Computed values

HfZrO4 (space group Pc), C on O's site next to Mg on Hf's site, polar orthorhombic phase, Hf and Zr in alternate (001) planes, charge +1, spin 1/2, on the O site with 2 Hf and 1 Zr at a mean 2.11 Å, about C1 symmetry / HSE06 (remark: this charge is never the stable one) / sum of C atomic spin populations: 0.57 electrons / sum of Hf atomic spin populations: 0.06 electrons / sum of Mg atomic spin populations: 0.02 electrons / sum of O atomic spin populations: 0.29 electrons / sum of Zr atomic spin populations: 0.06 electrons
reaction of the F⁻ anion with AlF$_{2}$(H$_{2}$O)–NHAl(OH)$_{2}$(H$_{2}$O) (model compound for AlN) that cleaves the Al–N linkage in water, 3 additional explicit water molecules, 1 M etchant, pathway in which the metal first binds the incoming group / ωB97M-V/C-PCM//B3LYP-D4 (remark: this method missed its lab check; includes the metal's uptake of water; the metal may hold too few waters; forms with a further bridge, which can be much lower, were left out) / Gibbs energy change ΔG for forming the prereaction complex from the separated reactants at 25 °C: -35.9 kJ mol⁻¹ / free energy of TS1 with respect to the isolated reactants at 25 °C (Al–F formation with 2 H transfers): 2.4 kJ mol⁻¹ / ΔG(separated reactants → intermediate) at 25 °C, with the bond still intact and a new ligand other than water on the metal: -56.6 kJ mol⁻¹ / Gibbs free energy of TS2 (Al–N bond cleavage) relative to the separated reactants at 25 °C: -9.0 kJ mol⁻¹ / Gibbs energy ΔG of the post-reactive complex relative to the reactants at infinite separation (25 °C): -90.1 kJ mol⁻¹
diffusive transport of cobalt in the bulk of iridium / r²SCAN (remark: this method missed its lab check) / migration energy of the Co–vacancy pair on Ir sites: 2.41 eV
Si(110) covered with hydrogen except at the reacting site, band of the symmetric Si-Cl stretch of Cl bonded to Si (mixed with the Si-Si stretch of Si bonded to three Cl and Si; the higher in wavenumber of 2 such; one mode per cell) at the reacting site after the step SiCl4(g) → SiCl3* + Cl* (at two bonded surface atoms (bare Si and bare Si)), slab model with a cell area of 1.3 nm² / r²SCAN+rVV10 (remark: not checked against measurements; the product may have lower forms) / IR intensity per cell with the field normal to the surface: 46 km/mol
model 3 of the (Si2O)≡Si• dangling bond near the Si(001)/SiO$_{2}$ interface, 0.7 Å into the Si from interface 2, total charge 0, reaction: Si-H + HF → Si-F + H2 / r²SCAN (remark: one path at one site in one model; an end point may not be fully relaxed; not checked against measurements) / forward activation energy: 1.22 eV
amorphous Si$_{2}$N$_{2}$O with surface densities of 1.7 NH$_{2}$, 3.4 OH and 3.4 NH per nm², intact adsorbed hexafluoroacetylacetone (enol), adsorbed at an areal density of 0.85/nm² / r²SCAN on r²SCAN+rVV10 geometries (remark: one small patch, and a learned potential made the glass; the surface is metastable, as it has a lower form; at best metastable, as a reacted form is lower) / change in vacuum level on adsorption (after minus before): 0.33 eV
glassy HfSiO$_{4}$, reaction Hf-O + HBr → Hf-Br + H-O of one molecule with one Hf-O bond, at one representative 2.11 Å Hf–O bond, attacked Hf coordinated by 6 O, leaving O by 1 Si and 2 Hf at 92° and 135° to that bond / r²SCAN on r²SCAN+rVV10 geometries (remark: the same calculation in r2SCAN+rVV10 missed its lab check on reaction energies; a learned potential made the glass; other bonds change too; the search is unsure in glasses with a metal; the attacked bond doesn't fully break) / energy change on reaction, starting from the free gas and the gas-free glass (negative when favoured): 1.55 eV
a shorted capacitor of tetragonal (P4mm) KNbO3 (001) between SrO-ended SrMoO3(001) electrodes, 17 cation planes thick, ending in NbO2, cubic perovskite SrMoO3 strained to fit the film, started as one domain, polarity named as it started, planes counted from the interface that the polarization points away from / r²SCAN+rVV10 (remark: not checked against measurements; the film split into two opposed domains, so its polarization and field are only means) / mean cation Bader charge q$_{Bader}$ in cation plane 13: 2.82 e / mean cation Bader charge q$_{Bader}$ in cation plane 14: 0.83 e / mean cation Bader charge q$_{Bader}$ in cation plane 15: 2.83 e / mean cation Bader charge q$_{Bader}$ in cation plane 16: 0.83 e / mean cation Bader charge q$_{Bader}$ in cation plane 17: 2.76 e
In$_{2}$O$_{3}$:Ta (Ia-3, [Ta] = 4.8×10²⁰ cm⁻³, 1.56% of In sites), neutral impurity under periodic boundary conditions, site surrounded by 6 O, site-symmetry group 2, cell held at the undoped r2SCAN lattice, without spin-orbit coupling / r²SCAN (remark: not checked against measurements; another form is close in energy, and other methods may prefer it) / Fermi energy measured from the bottom of the conduction band: 1.188 eV
OH⁻-induced Si–Si cleavage of SiH$_{2}$(SiH$_{3}$)-SiH$_{3}$ in water (cluster model for Si), 2 added explicit waters, c(etchant) = 1 mol/L, along the associative path / LC-ωPBE-D3(BJ)/SMD//B3LYP-D4 (remark: this method missed its lab check) / Gibbs energy change ΔG for forming the prereaction complex from the separated reactants at 25 °C: 31.8 kJ mol⁻¹ / ΔG$_{TS1}$ relative to the sum of the isolated reactants (Si–O bond making, T = 25 °C): 42.8 kJ mol⁻¹ / free energy of intermediate 1 (adduct) at 25 °C with respect to the separated reactants: 29.7 kJ mol⁻¹ / Gibbs free energy ΔG at 25 °C of the second transition state, in which the Si–Si bond breaks, referenced to infinitely separated reactants: 54.4 kJ mol⁻¹ / Gibbs free energy of the second intermediate (bond cleaved, new group on the central atom) relative to the separated reactants at 25 °C: 41.9 kJ mol⁻¹ / G(TS3, H transfer) − G(isolated reactants) at 25 °C: 41.7 kJ mol⁻¹
reaction AlH2(Cp)* → AlH2* + (Cp)* on Al-terminated Ni2Al3(10-11) / harmonic transition-state theory on optB88-vdW//rev-vdW-DF2 (remark: the same calculation in rev-vdW-DF2 missed its lab check on barriers; an earlier saddle may be higher; no saddle was found on the path) / log10 k$_{b}$ (s⁻¹ per site, unit coverages) at 300 °C: 7.4 / log10 of the reaction probability per incident gas molecule at 300 °C: 0.0
initially bare monoclinic HfO2(-111), then modified (O replaced by 2 F: 0.8 per nm²), recoil ejection of HfF2 from the surface, kick along the outward normal to the group HfF2 as a whole with ligands that it shared with its neighbours, which has 5 Hf-O and 3 F-Hf bonds to the surface and whose Hf lies 1.23 Å below the highest atom, 1.31 nm² cell at 0 K, one trajectory after a recoil of 21.24 eV, the departing fragment being the kicked atoms with any ligands that hung on them, less any that have broken away / r²SCAN molecular dynamics / sphere-integrated spin magnetization of the escaping fragment at 129.7 fs: 0.00 Bohr magnetons / sphere-integrated spin magnetization of the escaping fragment at 171.08 fs: 0.00 Bohr magnetons / sphere-integrated spin magnetization of the escaping fragment at 222.78 fs: 0.00 Bohr magnetons
AlAs, Cu$_{\mathrm{Al}}$ defect, charge-state-specific ground-state geometry / r²SCAN (remark: not checked against measurements) / (-1/-2) level relative to the valence band maximum: 0.97 eV / d(E$_{T}$ − E$_{V}$)/dp, -1/-2 level: 8 meV/GPa / shift per unit pressure of the (-1/-2) trap depth measured from the conduction band edge, E$_{C}$ − E$_{T}$: -28 meV/GPa
reaction MoF$_{5}$* → MoF$_{4}$* + F* on Si-terminated tetragonal MoSi$_{2}$(112) precovered with 6.5 CH$_{3}$ per nm², periodic surface cell of 1.24 square nanometres / rev-vdW-DF2 (remark: the layer has a lower arrangement that the search missed; the saddle has no imaginary mode on a rigid slab; the surface itself rearranges; the layer rearranges into a higher form than its reference, and a lower one may exist; may include a further rebuilding of the surface) / r(Mo···F) of the scissile bond in the transition structure: 3.29 angstrom / Bader charge on the adsorbate in the transition state (net): -2.50 e / ΔZPE‡ (forward): -0.01 eV
hydroxylated α-cristobalite SiO$_{2}$(101) (single silanols, 4.9 OH/nm²), C atom (in a molecule with no bond to the surface; bonded to 2 H and 2 C; one of 5 alike) of intact adsorbed (1,5-cyclooctadiene)(ethylcyclopentadienyl)iridium, adsorbed at an areal density of 0.61/nm² / r²SCAN ΔSCF on r²SCAN+rVV10 geometries (remark: its lab check passed, but had no case like this) / C 1s core-level binding energy (CLBE, from the surface's pre-adsorption vacuum level, aligned to one measured peak): 290.01 eV
O_i in a-Ga-Zn-O (Ga:Zn = 1:2) / DD-PBE0 (remark: a learned potential made the glass; not checked against measurements; it may sooner change its charge at some sites; a lower hop is often missed) / standard deviation over sites of the lowest single-hop barrier (charge -2, the spare oxide ion moves on): 0.38 eV